LAK ΔSCF on r2SCAN geometries run on melt-quenched amorphous InGaZnO4 (quench rate 270 K/ps), Zn atom (neighbours O at 1.92, 1.95, 2.07 and 2.13 Å; nearest metal Zn at 2.71 Å), defect-free, melt-quenched sample 3 (remark: not checked against measurements; a learned potential made the glass) finished: zinc 2p core-level binding energy minus its mean value in the film without defects = 0.27 eV